Compound  Symmetry  System  Method  Remark  E_bind (> 0 attractive, < 0 repulsive) [eV]
cubic Al  Fm-3m  F-H complex (off-center substitutional F at the Al site, interstitial H), 108-site supercell, F–H distance 2.19 Å, 2 shared host neighbors, F coordinated by 3 Al and H by 4 Al  RPBE on rescaled r²SCAN geometries  not checked against measurements; takes r2SCAN's k-mesh correction, which is too large for this functional; may include binding to the vacancy beside F; the interaction reaches far, so further shells and periodic images may matter  0.107